cubic AlNaCs2Cl6 in Fm-3m by r2SCAN+U → V/N 27.2 A^3/atom
trigonal Zn6Lu3K2Ge4 in P-3m1 by PBEsol → lowest intraband plasma frequency over all polarization directions 0.36 eV, intraband plasma frequency maximised over crystal directions 3.80 eV, RMS Fermi velocity vF,rms 4.64 10⁵ m/s, ρλ 27.7 10⁻¹⁶ Ω m², resistivity–mean free path product along the most favorable axis 18.6 10⁻¹⁶ Ω m², charge-current spin polarization Pj (majority spin positive) 0.0 %
hexagonal GeNb3Te3 in P63/m by r2SCAN+rVV10 → V/N 24.5 A^3/atom
tetragonal Pd3Li2H3 in I4/mmm by r2SCAN → V/N 9.8 A^3/atom
SrPbS2 in P4/mmm by r2SCAN+rVV10 → heat of formation -1.59 eV per atom
orthorhombic PbHgNa2 in Cmcm by r2SCAN → density ρ 6.54 g/cm^3, energy above the convex hull of competing phases 24 meV/atom, cohesive energy (E_coh) 1.60 eV per atom, density of states at the Fermi energy 0.22 per eV per atom
RbLiWO4 in I-4 by an optimally tuned hybrid with spin-orbit coupling → calculated bandgap energy 8.26 eV
orthorhombic Mg6SbPN2 in Imm2 by r2SCAN (remark: without LO-TO splitting) → top zone-centre optical mode 511 1/cm
tetragonal Ta2Te in P4/nmm by anisotropic Eliashberg theory in PBEsol → Tc (aniso. Eliashberg) 7.3 K
BaGe(AsO4)2 in C2/m by r2SCAN with independent particles and HSE06's gap, at long wavelengths → static birefringence Δn (IPA) 0.049, long-wavelength refractive index (IPA) 1.75
tetragonal TiZrPb2O6 in I4mm, wavelength: 1064 by crystal optics for second-harmonic generation (r2SCAN's bands, shifted to HSE06's gap) → Δn(1064 nm) 0.048, shortest wavelength generated by phase-matched frequency doubling 717 nm
polar orthorhombic ZrO2 by r2SCAN+rVV10 → pressure coefficient of the mean refractive index 0.38 10⁻³ per GPa, largest stress-optical coefficient 4.8 per TPa, maximum acousto-optic figure of merit M2 for longitudinal waves 1.01 10⁻¹⁵ s³/kg, max. Brillouin FOM (n⁷p²/ρv) 144.4 10⁻⁹ m² s/kg
tetragonal Cu2PdLi in P4/mmm by r2SCAN → line resistivity at 8 nm linewidth and 300 K (square cross-section, r2SCAN) 13.3 μΩ-cm
tetragonal Pd2LaP2 in I4/mmm by r2SCAN, from the Fermi surface → ⟨ωp⟩ 4.30 eV
Ba2UO2Cl2F4 in C2/m by r2SCAN → density ρ 5.24 g/cm^3, energy above the convex hull of competing phases 28 meV/atom, cohesive energy (E_coh) 5.47 eV per atom
monoclinic KSbSe2 in C2/c by r2SCAN → clamped-ion permittivity ε∞ computed with the r2SCAN functional 6.25
hexagonal Hg2Ca in P6/mmm by r2SCAN → electron-phonon resistivity at 300 K 24.2 μΩ-cm
orthorhombic RuCe2N3 in Immm by r2SCAN → magnetization M 0.00 Bohr magnetons per atom
chalcopyrite ZnSnP2 in I-42d by r2SCAN+rVV10 → mean effective mass m* of the heavier charge carrier 0.40 m_0
IrO2 in Pbcn by r2SCAN → density ρ 11.82 g/cm^3, energy above the convex hull of competing phases 92 meV/atom, cohesive energy (E_coh) 5.13 eV per atom, density of states at the Fermi energy 0.67 per eV per atom; vs experiment: IrO2 (tetragonal, P42/mnm): density 11.66 g/cm³, cohesive energy 4.6736 eV per atom (0 K)
γ-LiBO2 by a calculation of effective masses (r2SCAN on HSE06's structure, without spin-orbit coupling) → average hole effective mass 1.86 m_0, conduction-band density of states effective mass 0.54 m_0, effective electron mass mn* in the direction of lowest mass 0.47 m_0, maximum directional electron effective mass 0.58 m_0, energy of the next band above the CBM at the same k-point, relative to the CBM 1.03 eV, hole density-of-states effective mass 4.68 m_0
rhombohedral Pb5Ba3S8 in R3m, gap: own, wavelength: 589, thickness: 500 by r2SCAN+rVV10 → calculated energy of the absorption threshold above the fundamental gap 0.19 eV, calculated Kane energy at the minimum direct band gap 1.93 eV, index of refraction at 589 nm 3.35, Δn(589 nm) 0.105
orthorhombic Ca2SiO4 in Pna21 by a learned potential, harmonic, on a structure that the potential relaxed and DFT didn't → lowest Γ-point optical phonon frequency from a machine-learned potential (negative if imaginary) 84 1/cm, highest Γ-point phonon frequency without LO-TO splitting (machine-learning potential) 987 1/cm, lowest cell-doubling zone-boundary phonon frequency (MLIP, imaginary modes shown as negative) 55 1/cm, largest imaginary phonon frequency from a machine-learning potential (given as negative, 0 if none) 0 1/cm, MLIP maximum phonon frequency 1037 1/cm, average phonon frequency from a machine-learning interatomic potential 416 1/cm
rhombohedral Ti2ScNaN4 in R-3m by r2SCAN (remark: without LO-TO splitting) → top zone-centre optical mode 694 1/cm